Calculated properties

* orthorhombic hafnium oxide (HfO2) (space group Pca21), fluorine–fluorine complex (F(O)–F(O)), charge -1, spin 1/2, on the O site with 3 Hf at a mean 2.10 Å and the O site with 4 Hf at a mean 2.18 Å, about C1 symmetry, nucleus: Hf with 6 O at 2.07 to 2.42 Å, with the most spin: DD-PBE0 on HSE06 geometries (remark: hardly checked against measurements for such a metal; this charge is never the stable one; the electron may be partly the host's own; the orbital term is left out, and may be large; the isotropic part lacks core polarization) isotropic component of the ¹⁷⁷Hf hyperfine tensor -2.79 MHz, ¹⁷⁷Hf anisotropic hyperfine parameter b (A∥ = a + 2b) 4.41 MHz